Fe_Ru in In2MgRu (space group Cmcm) (on 1 of 6 sublattice sites) was studied in MACE-MPA-0 (machine-learned potential), where its ΔE_sub equals 0.8 eV.
Within r²SCAN, Mg_Si (9-fold site) in Nb5Si3 (space group Fmmm) (on 1 of 12 sublattice sites) is found to have a ΔE_sub of 3.3 eV.
Within HSE, Be substituting for In in delafossite CuInO2 (space group R-3m) (1 in 7) (remark: doubtful: it includes the strain energy of another functional's geometry) is found to have a ΔE_sub of 0.4 eV.
Ta_Hf in HfZn5Zr4 (space group P4/mmm) (on 1 of 4 sublattice sites) was studied in vdW-DF2 (remark: doubtful: it includes the strain energy of another functional's geometry), where its ΔE_sub equals 0.9 eV.
Zn_Cu (site 4 of 4) in Al3Co2Cu4Pt (space group P3m1) (on 1 of 12 sublattice sites) was studied in GGA-PBEsol, where its ΔE_sub equals -0.4 eV.
In substituting for Sn (next to 6 Se) in Sn2Ge2S3Se5 (space group P3m1) (1 in 6) was studied in HSE06+D3(BJ) (remark: doubtful: it includes the strain energy of another functional's geometry), where its ΔE_sub equals 0.5 eV.
Ru_Rh in Ge2Rh4Y (space group P4_2/mnm) (on 1 of 16 sublattice sites) was studied in PET-OMat-S (machine-learned potential), where its ΔE_sub equals 0.6 eV.
Within HSE06+D3(BJ), P_Se (site 2 of 6) in HfSe6TaZr (space group P3m1) (on 1 of 24 sublattice sites) (remark: doubtful: it includes the strain energy of another functional's geometry) is found to have a ΔE_sub of 2.0 eV.
Within GGA-PBEsol, Si_Ge (site 1 of 3) in Ge2O5Sr (space group P-1) (on 1 of 8 sublattice sites) is found to have a ΔE_sub of -2.7 eV.
Pd_Ti in A15 AuTi3 (on 1 of 24 sublattice sites) was studied in DFT-LDA (remark: doubtful: it includes the strain energy of another functional's geometry), where its ΔE_sub equals -0.4 eV.
Within MS-B86bl, Nb_Ta in MgNi2Ta (space group P4/mmm) (on 1 of 8 sublattice sites) (remark: doubtful: it includes the strain energy of another functional's geometry) is found to have a ΔE_sub of 0.2 eV.
Substitutional gold on the tellurium site in α-tellurium dioxide (substitution level 1/8) was studied in HSE (remark: doubtful: it includes the strain energy of another functional's geometry), where its ΔE_sub equals 4.9 eV.
Al_Zn (6-fold site) in O4VZn2 (space group Imma) (on 1 of 8 sublattice sites) was studied in GGA-PBEsol, where its ΔE_sub equals -4.1 eV.
Within PBEsol+D3(BJ), P substituting for Ge (site 1 of 5) in Sn5Ge5Si2 (space group P3m1) (1 in 15) (remark: doubtful: it includes the strain energy of another functional's geometry) is found to have a ΔE_sub of 0.3 eV.
Within r²SCAN, Nb_V in CaO6V2 (space group C2/m) (on 1 of 6 sublattice sites) (remark: doubtful: it includes the strain energy of another functional's geometry) is found to have a ΔE_sub of -1.0 eV.
Rh_Ag in chalcopyrite AgInS2 (on 1 of 8 sublattice sites) was studied in WC (remark: doubtful: it includes the strain energy of another functional's geometry), where its ΔE_sub equals 1.4 eV.
Mg_Mn (site 1 of 2) in BiInMn2O6 (space group R3) (on 1 of 8 sublattice sites) was studied in TM (remark: doubtful: it includes the strain energy of another functional's geometry), where its ΔE_sub equals -2.3 eV.
Eu_Ba in BaIn4Zn (space group P2_1/m) (on 1 of 4 sublattice sites) was studied in r²SCAN, where its ΔE_sub equals 0.1 eV.
Within r²SCAN, Nb_Ti in NiPtTiZn (space group I-4m2) (on 1 of 8 sublattice sites) is found to have a ΔE_sub of 1.2 eV.
Ag_Zn in chalcopyrite As2SnZn (on 1 of 8 sublattice sites) was studied in GGA-PBEsol, where its ΔE_sub equals 1.1 eV.
Sb_Se in ReS6Se2Ta3 (space group Cm) (on 1 of 4 sublattice sites) was studied in PET-OMat-S (machine-learned potential) (remark: doubtful: it includes the strain energy of another functional's geometry), where its ΔE_sub equals 1.9 eV.
Within DFT-LDA, Te_S (site 2 of 3) in CdCu2S4Si (space group Pmn2_1) (on 1 of 16 sublattice sites) (remark: doubtful: it includes the strain energy of another functional's geometry) is found to have a ΔE_sub of 1.5 eV.
Within PET-OMat-S (machine-learned potential), Rh substituting for Ti in C15 TiCo2 (space group Fd-3m) (1 in 8) is found to have a ΔE_sub of 0.3 eV.
Within MACE-MPA-0 (machine-learned potential), Tl_K in F6KRb2Rh (space group Fm-3m) (on 1 of 4 sublattice sites) is found to have a ΔE_sub of 2.3 eV.